r²SCAN+rVV10 gives CsLaTe3Zn in Cmcm, #63 an electron effective mass of 0.59 m_e. r²SCAN+U+rVV10 gives Cl5I2K3Mn2 in I4/mmm, #139 an electron effective mass of 2.00 m_e. DFT-r2SCAN predicts that As2O8Zn3 in C2/c, #15 has an electron effective mass of 0.37 m_e. DFT-r2SCAN predicts that EuF5Lu in C2/c, #15 has an electron effective mass of 0.59 m_e. r²SCAN+rVV10 predicts that Rb2S2SnTe in C2/m, #12 has an electron effective mass of 0.65 m_e. DFT-r2SCAN gives SrTaF7 in P21/m an electron effective mass of 15.00 m_e. DFT-r2SCAN predicts that AtBiMgO6 in P312, #149 has an electron effective mass of 0.73 m_e. r²SCAN+U gives CeO6Rb3Y2 in C2/m, #12 an electron effective mass of 0.64 m_e. DFT-r2SCAN gives N3ScY2 in Immm, #71 an electron effective mass of 0.24 m_e. r²SCAN+U predicts that Fe2O6PaTi in P1, #1 has an electron effective mass of 29.00 m_e. DFT-r2SCAN predicts that AgMgRuF6 in P-31c has an electron effective mass of 30.00 m_e. r²SCAN+rVV10 predicts that BiBrCdO2 in P2_1/m, #11 has an electron effective mass of 0.54 m_e.